hexagonal BaPdP [P-6m2], (11-20) facet, 10.4 Å thick film; sX-LDA (remark: doubtful: it includes the strain energy of another functional's geometry); surface energy σ: 0.92 J m⁻²
tetragonal GdFe2B2 [I4/mmm], (100) facet, 3.6 Å thick film; r²SCAN; surface energy σ: 2.05 J m⁻²
orthorhombic SrScCuSeTe2 [Cmcm], (110) facet, 7.9 Å thick film; r2SCAN+D3(BJ)-ATM+SOC; surface energy σ: 0.64 J m⁻²
tetragonal W4Pt5Cu [P4/mmm], (101) facet, 10.8 Å thick film; MACE-MPA-0 (machine-learned potential); surface energy σ: 2.31 J m⁻²